DFT results

1. amorphous SiO₂ with 4.1 OH/nm², reaction O-H* + MoCl5 → O-MoCl4* + HCl at a full inhibitor layer of benzotriazole (bound by benzotriazole + OH* → C6H4N3* + H2O; 2.1 per nm²), surface cell area 1.45 nm²: optB88-vdW//r²SCAN+rVV10 (remark: not checked against measurements; one patch of a glass that a learned potential made; the slab has a lower form) transition-state energy (relative to the separated reactants) -0.13 eV, activation barrier (from the adsorbed state) 0.93 eV, shift of the transition-state energy by the inhibitor (inhibited less uninhibited surface, each at its best site) 0.49 eV, reaction energy (from the separated reactants to the adsorbed products) -0.36 eV, reaction energy (from the separated reactants to the separated products) -0.32 eV